Computed values

An F atom (bonded to Pt of the surface; F-surface Pt 2.03 Å) of reacted ClF3 (split into ClF (on Pt) and 2 × F (on Pt)) on bare Pt(111) slab (coverage 0.94 per nm²) was studied in PBEsol ΔSCF on r2SCAN+rVV10 geometries (remark: its lab check passed, but had no case like this; other products may be lower), where its core-level F 1s binding energy (from the Fermi level, calibrated to one measured line) equals 682.13 eV. Within RPBE, the Rh(111)/Si-terminated 3C-SiC(111) coincidence interface containing Mo (one solute atom per 0.75 nm², matched at 4:3 surface cells, rotated by 30°, SiC strained by 0.7% and 0.7%) (remark: not checked against measurements; an idealized interface, with no sites tried inside the SiC) is found to have a segregation energy from a substitutional site in bulk Rh (negative if bound) (most stable site) of -0.08 eV.